Simulation summary

compound	system	theory	remark	result
reaction SiH3CH3* → CH3* + SiH3* on Si-terminated IrSi(011) (axes b < a < c) precovered with 5.1 F per nm²	lateral cell area: 1.57 nm²	harmonic transition-state theory on r²SCAN+rVV10//rev-vdW-DF2	the same calculation in rev-vdW-DF2 missed its lab check on clean surfaces' barriers; it may split as it lands; the barrier may be too high, as the path starts above the reactants' lowest state; the surface itself rearranges; the layer rearranges into a higher form than its reference, and a lower one may exist	log10(k_f/s⁻¹) at 200 °C -21.7; log10(k_f/s⁻¹) at 300 °C -15.8; log10(k_f/s⁻¹) at 400 °C -11.6
elementary step MoCl4(ads) + SiH3(ads) → MoCl3(ads) + SiH3Cl(ads) on Mo/Si-terminated tetragonal MoSi2(110)	-	harmonic transition-state theory on optB88-vdW//rev-vdW-DF2	the same calculation in rev-vdW-DF2 missed its lab check on barriers	base-10 logarithm of the per-site forward rate constant in s⁻¹ at 200 °C and unit coverages 5.1; base-10 logarithm of the per-site forward rate constant in s⁻¹ at 300 °C and unit coverages 6.6; base-10 logarithm of the per-site forward rate constant in s⁻¹ at 400 °C and unit coverages 7.6; base-10 logarithm of the per-site reverse rate constant in s⁻¹ at 300 °C and unit coverages 10.0
the reaction CH3C(CH)C(CH2)CH3* → CH3C(CH)C(CH)CH3* + H* on Al/Ru-terminated RuAl(110)	-	harmonic transition-state theory on r²SCAN+rVV10//rev-vdW-DF2	the same calculation in rev-vdW-DF2 missed its lab check on barriers; the slab's lower magnetic state isn't used	log10(k_f/s⁻¹) at 200 °C 9.6; log10(k_f/s⁻¹) at 300 °C 10.2; log10(k_f/s⁻¹) at 400 °C 10.6; base-10 logarithm of the per-site reverse rate constant in s⁻¹ at 300 °C and unit coverages 5.5
decomposition of Al(CH3)2Cl* to Al(CH3)2* + Cl* over Al/Ir-terminated IrAl(110) in the presence of coadsorbed CH2CHCH2 (2.9 nm⁻²)	lateral cell area: 1.02 nm²	harmonic transition-state theory on r²SCAN+rVV10//rev-vdW-DF2	the same calculation in rev-vdW-DF2 missed its lab check on clean surfaces' barriers; the layer rearranges into a higher form than its reference, and a lower one may exist; may be too fast, as any rise to the separated fragments isn't counted	log10(k_f/s⁻¹) at 200 °C -1.5; log10(k_f/s⁻¹) at 300 °C 0.9; log10(k_f/s⁻¹) at 400 °C 2.6; log10 of the reactive sticking probability at 300 °C, assuming no blocking by the layer -0.3
reaction Rh(EtCp)(cod)* + O* → Rh(cod)* + cyclo[C(CH2CH3)(O)CHCHCHCH]* on Rh(111) precovered with 7.6 O per nm²	1.57 nm² cell, cod: 1,5-cyclooctadiene	harmonic transition-state theory on rev-vdW-DF2	this method missed its lab check on clean surfaces' barriers; includes a transfer of charge that depends on the cell, and is probably overstated; the layer has a lower arrangement that the search missed; the barrier may be too high, as the path starts above the reactants' lowest state; the layer rearranges into a higher form than its reference, and a lower one may exist; the search may have missed a lower arrangement of the layer; the barrier may be too low, as DFT didn't follow the whole path; a lower path may have been missed; DFT didn't follow the whole path; may be too fast, as any rise to the separated fragments isn't counted	base-10 logarithm of the per-site forward rate constant in s⁻¹ at 200 °C and unit coverages -9.6; base-10 logarithm of the per-site forward rate constant in s⁻¹ at 300 °C and unit coverages -5.7; base-10 logarithm of the per-site forward rate constant in s⁻¹ at 400 °C and unit coverages -2.9
dissociation of adsorbed Al(C2H5)3 into adsorbed Al(C2H5)2 and C2H5 on the Al/Rh-terminated RhAl(110) surface bearing 9.9 F atoms per nm²	lateral cell area: 1.01 nm²	harmonic transition-state theory on rev-vdW-DF2	this method missed its lab check on clean surfaces' barriers; the surface itself rearranges; the layer rearranges into a lower form than its reference; it may split as it lands; the layer has a lower arrangement that the search missed; counts from the reactant's rearranged layer; the top may be too high, as its layer is in a higher form than the reactant's; the search may have missed a lower arrangement of the layer; may include a further rebuilding of the surface; may be too fast, as any rise to the separated fragments isn't counted	log10(k_f/s⁻¹) at 200 °C 11.2; log10(k_f/s⁻¹) at 300 °C 11.4; log10(k_f/s⁻¹) at 400 °C 11.5
carbon-depositing step CH3C(C)(CH2)NH2* → CH3C(CH2)NH2* + C* on the (111) face of platinum	-	harmonic transition-state theory on RPBE//rev-vdW-DF2	-	log10(k_f/s⁻¹) at 200 °C 10.1; log10(k_f/s⁻¹) at 300 °C 10.8; log10(k_f/s⁻¹) at 400 °C 11.4; base-10 logarithm of the per-site reverse rate constant in s⁻¹ at 300 °C and unit coverages 7.5
Al(CH3)Cl* → Al(CH3)* + Cl* step on Al-terminated D0₂₃-ZrAl3(110)	-	harmonic transition-state theory on optB88-vdW//rev-vdW-DF2	the same calculation in rev-vdW-DF2 missed its lab check on barriers	log10(k_f/s⁻¹) at 200 °C 11.5; log10(k_f/s⁻¹) at 300 °C 11.7; log10(k_f/s⁻¹) at 400 °C 11.9; base-10 logarithm of the per-site reverse rate constant in s⁻¹ at 300 °C and unit coverages 11.4
reaction Co(tmeda)Cl2* → Co(CH3N(CH2)CH2CH2N(CH3)CH3)Cl2* + H* on Co/Si-terminated CoSi(100) precovered with 5.1 CH3 per nm²	1.56 nm² cell, tmeda: tetramethylethylenediamine	harmonic transition-state theory on r²SCAN+rVV10//rev-vdW-DF2	the same calculation in rev-vdW-DF2 missed its lab check on clean surfaces' barriers; the energy of spin polarization is rev-vdW-DF2's; the barrier may be too low, as DFT didn't follow the whole path; the slab's lower magnetic state isn't used; may be too fast, as any rise to the separated fragments isn't counted; may be off by tenths of an eV, from the treatment of spin	log10(k_f/s⁻¹) at 200 °C -4.1; log10(k_f/s⁻¹) at 300 °C -1.0; log10(k_f/s⁻¹) at 400 °C 1.1
reaction TiCpCl3* → Ti(cyclo[CCHCHCHCH])Cl3* + H* on Al-terminated Al3Ti(110) precovered with 7.1 CH3 per nm²	lateral cell area: 1.4 nm²	harmonic transition-state theory on optB88-vdW//rev-vdW-DF2	the same calculation in rev-vdW-DF2 missed its lab check on clean surfaces' barriers; an adsorbed state may be short-lived; the layer has a lower arrangement that the search missed; the search may have missed a lower arrangement of the layer; the layer is metastable; may be too fast, as any rise to the separated fragments isn't counted	log10(k_f/s⁻¹) at 200 °C -10.1; log10(k_f/s⁻¹) at 300 °C -6.1; log10(k_f/s⁻¹) at 400 °C -3.3
bond scission SiCl4* → SiCl3* + Cl* on the δ-Ni2Si(100) slab (b < a < c) terminated in Ni and precovered with 22.9 Ni per nm²	lateral cell area: 1.05 nm²	harmonic transition-state theory on RPBE//rev-vdW-DF2	the saddle is mainly another motion than the bond's breaking; may be too fast, as any rise to the separated fragments isn't counted; further bonds break past the saddle; the reactant is unbound in this method, so this means little	log10(k_f/s⁻¹) at 200 °C 9.6; log10(k_f/s⁻¹) at 300 °C 10.1; log10(k_f/s⁻¹) at 400 °C 10.5
the reaction CH3OH* → CH3O* + H* on Ru(10-15) precovered with 2.4 Me-amd per nm²	1.69 nm² cell, Me-amd: N,N'-dimethylacetamidinate	harmonic transition-state theory on optB88-vdW//rev-vdW-DF2	the same calculation in rev-vdW-DF2 missed its lab check on clean surfaces' barriers	log10(k_f/s⁻¹) at 200 °C 7.9; log10(k_f/s⁻¹) at 300 °C 8.8; log10(k_f/s⁻¹) at 400 °C 9.4; base-10 logarithm of the per-site reverse rate constant in s⁻¹ at 300 °C and unit coverages 4.8
the reaction SiH2I2* → SiH2I* + I* on Si-terminated C54-TiSi2(111) precovered with 3.7 N(CH3)2 per nm²	1.36 nm² cell	harmonic transition-state theory on r²SCAN+rVV10//rev-vdW-DF2	the same calculation in rev-vdW-DF2 missed its lab check on clean surfaces' barriers; it may split as it lands; the layer rearranges into a higher form than its reference, and a lower one may exist	log10(k_f/s⁻¹) at 200 °C 4.9; log10(k_f/s⁻¹) at 300 °C 6.2; log10(k_f/s⁻¹) at 400 °C 7.1
surface reaction SiH4* → SiH3* + H* on silicon-terminated TaSi2(10-12) precovered with 7.9 CH3/nm²	lateral cell area: 1.53 nm²	harmonic transition-state theory on rev-vdW-DF2	this method missed its lab check on clean surfaces' barriers; the surface itself rearranges; the layer rearranges into a higher form than its reference, and a lower one may exist; it may split as it lands; the layer has a lower arrangement that the search missed	log10(k_f/s⁻¹) at 200 °C 11.2; log10(k_f/s⁻¹) at 300 °C 11.5; log10(k_f/s⁻¹) at 400 °C 11.8
reaction Co(tmeda)Cl2* → Co(tmeda)Cl* + Cl* on Si-terminated CoSi2(111) precovered with 2.7 N(CH3)2 per nm²	1.49 nm² cell, tmeda: tetramethylethylenediamine	harmonic transition-state theory on RPBE//rev-vdW-DF2	a bond is so stretched that an adsorbate may be little more than its pieces; includes a transfer of charge that depends on the cell, and is probably overstated; only an estimate, as no saddle converged; may be too fast, as any rise to the separated fragments isn't counted; the reactant is unbound in this method, so this means little	log10(k_f/s⁻¹) at 200 °C 10.8; log10(k_f/s⁻¹) at 300 °C 11.0; log10(k_f/s⁻¹) at 400 °C 11.1
reaction Ni(Me-amd)2* → Ni(CH3NC(CH3)NCH2)(Me-amd)* + H* on Ni/Si-terminated NiSi(111) precovered with 3.9 CH3 per nm²	1.54 nm² cell, Me-amd: N,N'-dimethylacetamidinate	harmonic transition-state theory on rev-vdW-DF2	this method missed its lab check on clean surfaces' barriers; the layer rearranges into a higher form than its reference, and a lower one may exist; may be too fast, as any rise to the separated fragments isn't counted	log10(k_f/s⁻¹) at 200 °C 3.7; log10(k_f/s⁻¹) at 300 °C 5.2; log10(k_f/s⁻¹) at 400 °C 6.3; log10 of the reactive sticking probability at 300 °C, assuming no blocking by the layer 0.0
BH3* → BH2* + H* on Ir(111) precovered with 7.8 Cl/nm²	lateral cell area: 1.03 nm²	harmonic transition-state theory on rev-vdW-DF2	this method missed its lab check on clean surfaces' barriers; the layer rearranges into a higher form than its reference, and a lower one may exist; the search may have missed a lower arrangement of the layer; the saddle is mainly another motion than the bond's breaking; further bonds break past the saddle	log10(k_f/s⁻¹) at 200 °C 11.5; log10(k_f/s⁻¹) at 300 °C 11.8; log10(k_f/s⁻¹) at 400 °C 12.0
the reaction WOCl4* → WOCl3* + Cl* on Si-terminated tetragonal WSi2(112) precovered with 3.2 N(CH3)2 per nm²	1.24 nm² cell	harmonic transition-state theory on r²SCAN+rVV10//rev-vdW-DF2	the same calculation in rev-vdW-DF2 missed its lab check on clean surfaces' barriers; the layer rearranges into a higher form than its reference, and a lower one may exist; may be too fast, as any rise to the separated fragments isn't counted	log10(k_f/s⁻¹) at 200 °C 1.9; log10(k_f/s⁻¹) at 300 °C 3.8; log10(k_f/s⁻¹) at 400 °C 5.1
reaction NO* → N* + O* on Al/Cu-terminated η2-CuAl(001) (axes b < c < a)	-	harmonic transition-state theory on r²SCAN+rVV10//rev-vdW-DF2	the same calculation in rev-vdW-DF2 missed its lab check on barriers	log10(k_f/s⁻¹) at 200 °C 11.0; log10(k_f/s⁻¹) at 300 °C 11.4; log10(k_f/s⁻¹) at 400 °C 11.6; base-10 logarithm of the per-site reverse rate constant in s⁻¹ at 300 °C and unit coverages -11.2
reaction MoO2(acac)2* + H* → MoO2(acac)* + Hacac* on Mo(111)	Hacac: acetylacetone (enol), acac: acetylacetonate	harmonic transition-state theory on optB88-vdW//rev-vdW-DF2	the same calculation in rev-vdW-DF2 missed its lab check on barriers; probably too high; only an estimate, as no saddle converged	base-10 logarithm of the per-site forward rate constant in s⁻¹ at 200 °C and unit coverages 3.7; base-10 logarithm of the per-site forward rate constant in s⁻¹ at 300 °C and unit coverages 5.7; base-10 logarithm of the per-site forward rate constant in s⁻¹ at 400 °C and unit coverages 7.2; base-10 logarithm of the per-site reverse rate constant in s⁻¹ at 300 °C and unit coverages 6.8
loss of one H atom from adsorbed CH3CHNCH3 to the surface, forming CH3CNCH3* and H*, on Al-terminated NiAl(100)	-	harmonic transition-state theory on r²SCAN+rVV10//rev-vdW-DF2	the same calculation in rev-vdW-DF2 missed its lab check on barriers	log10(k_f/s⁻¹) at 200 °C 8.8; log10(k_f/s⁻¹) at 300 °C 9.6; log10(k_f/s⁻¹) at 400 °C 10.2; base-10 logarithm of the per-site reverse rate constant in s⁻¹ at 300 °C and unit coverages 7.2; base-10 logarithm of the reactive sticking coefficient at 300 °C 0.0
the reaction Al(CH3)2Cl* → Al(CH3)Cl* + CH3* on Al-terminated Ni2Al3(10-11)	-	harmonic transition-state theory on optB88-vdW//rev-vdW-DF2	the same calculation in rev-vdW-DF2 missed its lab check on barriers	log10(k_f/s⁻¹) at 200 °C 10.5; log10(k_f/s⁻¹) at 300 °C 10.9; log10(k_f/s⁻¹) at 400 °C 11.2; base-10 logarithm of the per-site reverse rate constant in s⁻¹ at 300 °C and unit coverages 7.6; base-10 logarithm of the reactive sticking coefficient at 300 °C 0.0
conversion of surface-bound cyclo[C(CH3)(SiCl2)CHCHCHCH] to surface-bound cyclo[C(CH3)(SiCl)CHCHCHCH] and one chlorine adatom on the scandium/silicon-terminated (010) face of ScSi (cell edges c < a < b)	-	harmonic transition-state theory on r²SCAN+rVV10//rev-vdW-DF2	the same calculation in rev-vdW-DF2 missed its lab check on barriers; the saddle is mainly another motion than the bond's breaking; further bonds break past the saddle	log10(k_f/s⁻¹) at 200 °C 11.4; log10(k_f/s⁻¹) at 300 °C 11.7; log10(k_f/s⁻¹) at 400 °C 11.9
decomposition of ScCl3* to ScCl2* + Cl* over Al/Sc-terminated Al3Sc(111) in the presence of coadsorbed CH3CH(CH2)CH3 (3.4 nm⁻²)	lateral cell area: 1.16 nm²	harmonic transition-state theory on r²SCAN+rVV10//rev-vdW-DF2	the same calculation in rev-vdW-DF2 missed its lab check on clean surfaces' barriers; the layer rearranges into a higher form than its reference, and a lower one may exist; the saddle has no imaginary mode on a rigid slab; may be too fast, as any rise to the separated fragments isn't counted	log10(k_f/s⁻¹) at 200 °C 6.2; log10(k_f/s⁻¹) at 300 °C 7.3; log10(k_f/s⁻¹) at 400 °C 8.1